Simulation summary

DFT-PBE run on NaSrIn3P4 (space group P-43m, #215) finished: lattice parameter a = 6.345 Å, D_calc = 3.763 g/cm^3, average nearest-neighbour interatomic distance = 2.682 Å
DFT-PBE run on wurtzite mercury(II) sulfide finished: lattice parameter a = 4.246 Å, c lattice constant = 6.931 Å, D_calc = 7.141 g/cm^3, average nearest-neighbour interatomic distance = 2.596 Å [observed: HgS (alpha, P3121): density = 8.1 g/cm³ (298 K)]
DFT (r2SCAN) run on cubic perovskite lead(II) zirconate finished: lattice parameter a = 4.162 Å, D_calc = 7.982 g/cm^3, average nearest-neighbour interatomic distance = 2.253 Å, smallest separation between any lead atom and another atom = 2.943 Å [observed: a = 4.161 Å (cubic perovskite, 520 K), density = 7.9826 g/cm³ (cubic perovskite, 520 K, X-ray density from lattice constant)]
DFT-PBEsol run on alpha-NaS (space group P-62m), +1% uniaxial strain along [11-20] finished: lattice parameter a = 7.587 Å, c lattice constant = 5.262 Å, D_calc = 2.077 g/cm^3, average nearest-neighbour interatomic distance = 2.503 Å, shortest Na–neighbor distance in the first coordination shell = 2.830 Å, distance from Na to its farthest first-shell neighbor = 2.921 Å [observed: unstrained NaS (α, Na2O2 type, P-62m): a = 7.629, c = 5.394 Å (X-ray diffraction), density = 2.01 g/cm³]